Calculated properties

cubic CaF$_{2}$, diffusion of interstitial aluminum, path: the lowest for long-range travel, charge +1 by DFT (r2SCAN) (remark: a rival form or path lies close; not checked against measurements) -> migration volume (positive if pressure raises the barrier) 3.2 Å³, strain derivative of the migration barrier for biaxial strain in the (001) plane (tensile positive), minimum over orientations -39 meV/%, highest slope of migration energy vs. tensile biaxial strain in the (001) plane among hop orientations -20 meV/%, lowest (signed) strain coefficient of the migration energy among orientations, under uniaxial tension along [110] -93 meV/%, highest change in migration barrier per unit tensile strain over all orientations, uniaxial stress along [110] 73 meV/%
anatase O$_{2}$Ti, diffusion of interstitial argon, path: the lowest for long-range travel, charge 0 by hybrid DFT (HSE06) (remark: a rival form or path lies close; not checked against measurements) -> migration volume (positive if pressure raises the barrier) 6.4 Å³, strain derivative of the migration barrier for biaxial strain in the (001) plane (tensile positive) 35 meV/%, lowest (signed) strain coefficient of the migration energy among orientations, under uniaxial tension along [100] -130 meV/%, highest change in migration barrier per unit tensile strain over all orientations, uniaxial stress along [100] 157 meV/%
cubic Ta in Im$\bar{3}$m, cubic, tantalum-vacancy-assisted migration of tantalum-site titanium, path: the lowest for long-range travel by DFT (r2SCAN) (remark: a rival form or path lies close; the same calculation in PBEsol missed its lab check) -> migration volume (positive if pressure raises the barrier) -0.3 Å³, strain derivative of the migration barrier for biaxial strain in the (110) plane (tensile positive), minimum over orientations -30 meV/%, highest slope of migration energy vs. tensile biaxial strain in the (110) plane among hop orientations 39 meV/%, lowest (signed) strain coefficient of the migration energy among orientations, under uniaxial tension along [100] 1 meV/%, highest change in migration barrier per unit tensile strain over all orientations, uniaxial stress along [100] 1 meV/%
theta-Al$_{2}$O$_{3}$, oxygen-vacancy-assisted migration of oxygen-site sulfur, path: the lowest for long-range travel along one line, charge +2 by DFT-PBEsol (remark: a rival form or path lies close; not checked against measurements) -> migration volume (positive if pressure raises the barrier) -4.9 Å³, strain derivative of the migration barrier for biaxial strain in the (001) plane (tensile positive) 183 meV/%, strain sensitivity of the diffusion (migration) barrier, ∂E$_{m}$/∂ε, uniaxial stress along [100], tension positive 213 meV/%
Cu2O in Pn-3m, Pd migration by the interstitial mechanism, path: the lowest for long-range travel, charge 0 by DFT (r2SCAN) (remark: a rival form or path lies close; not checked against measurements) -> migration volume (positive if pressure raises the barrier) -0.9 Å³, strain derivative of the migration barrier for biaxial strain in the (001) plane (tensile positive), minimum over orientations -61 meV/%, highest slope of migration energy vs. tensile biaxial strain in the (001) plane among hop orientations 35 meV/%, lowest (signed) strain coefficient of the migration energy among orientations, under uniaxial tension along [110] -71 meV/%, highest change in migration barrier per unit tensile strain over all orientations, uniaxial stress along [110] 46 meV/%
cubic Y2O3 in Ia-3, Pt migration by the interstitial mechanism, path: the lowest for long-range travel, charge +2 by DFT (r2SCAN) (remark: a rival form or path lies close; not checked against measurements) -> migration volume (positive if pressure raises the barrier) -3.5 Å³, strain derivative of the migration barrier for biaxial strain in the (001) plane (tensile positive), minimum over orientations -127 meV/%, highest slope of migration energy vs. tensile biaxial strain in the (001) plane among hop orientations 165 meV/%, lowest (signed) strain coefficient of the migration energy among orientations, under uniaxial tension along [110] -133 meV/%, highest change in migration barrier per unit tensile strain over all orientations, uniaxial stress along [110] 125 meV/%
rutile GeO$_{2}$ in P4$_{2}$/mnm, tetragonal, diffusion of interstitial palladium, path: the lowest for long-range travel along one line, charge 0 by hybrid DFT (HSE06) (remark: a rival form or path lies close; not checked against measurements) -> migration volume (positive if pressure raises the barrier) 1.6 Å³, strain derivative of the migration barrier for biaxial strain in the (001) plane (tensile positive) -127 meV/%, lowest (signed) strain coefficient of the migration energy among orientations, under uniaxial tension along [100] -49 meV/%, highest change in migration barrier per unit tensile strain over all orientations, uniaxial stress along [100] -21 meV/%
ZB AsGa, diffusion of interstitial antimony, path: the lowest for long-range travel, charge +1 by DFT-PBEsol (remark: a rival form or path lies close; the same calculation in r2SCAN missed its lab check) -> migration volume (positive if pressure raises the barrier) -3.4 Å³, strain derivative of the migration barrier for biaxial strain in the (001) plane (tensile positive), minimum over orientations 16 meV/%, highest slope of migration energy vs. tensile biaxial strain in the (001) plane among hop orientations 16 meV/%, lowest (signed) strain coefficient of the migration energy among orientations, under uniaxial tension along [110] -44 meV/%, highest change in migration barrier per unit tensile strain over all orientations, uniaxial stress along [110] 60 meV/%